First-principles data

crystal; space group; method; remark; ΔE_mix vs. Fd-3m La2Hf2O7 and Fd-3m La2Ti2O7 [meV atom⁻¹]
HfLa2O7Ti; Imma; PBE; doubtful: it includes the strain energy of another functional's geometry; 2.934